Calculated properties

| formula | case | method | remark | calculated Eg(Γ) before the molecule arrives [eV] | calculated supercell band gap at Γ with the unreacted molecule nearby [eV] | calculated zone-center band gap of the transition-state supercell [eV] | calculated Eg(Γ) of the product cell [eV] |
|---|---|---|---|---|---|---|---|
| amorphous SiCN:H dielectric whose H atomic fraction is 39% (represented by Si36N22C28H54) | reaction Si-C + H2S → Si-SH + H-C of one molecule with one Si-C bond, at one 1.84 Å bond picked as typical, with the attacked Si bonded to 2 N and 2 C, and the leaving C to 2 H and 2 Si at angles of 106°, 113° and 114° to the bond | PBE0-D3(BJ) on r²SCAN+rVV10 geometries | the glass is a bond-switching model | 5.67 | 5.67 | 5.59 | 5.64 |